DFT results

Q: What does transition-state theory on r2SCAN+rVV10 (no better than guessing on published processes) give for the initial uptake of tetraisopropoxohafnium after the inhibitor bis(dimethylamino)dimethylsilane (100 Pa; a full layer wherever it stays) on bare W(110) vs. amorphous Si₃N₄ (4.3 nm⁻² NH₂, 4.3 nm⁻² NH) (precursor at 10 Pa) (remark: this method missed its lab check on sticking probabilities; first steps on ideal surfaces, not a film's selectivity; one patch of a glass that a learned potential made; the slab has a lower form; this approach missed its lab check on selectivity; uptake on W(110) may be too high)?
A: The log10 of the uptake rate on W(110) over that on Si3N4 (150 °C) is -14.1, the log10 of the uptake rate on W(110) over that on Si3N4 (250 °C) is -13.3 and the log10 of the uptake rate on W(110) over that on Si3N4 (350 °C) is -12.3.